Calculations on Hf on La's site next to interstitial O in hexagonal La2O3 (P-3m1) (charge -1, C3 but nearly C3v symmetry) with PBEsol at r2SCAN's lattice (remark: the structure may be metastable in r2SCAN) yield a bond length O-Hf (at the defect) of 1.945 Å.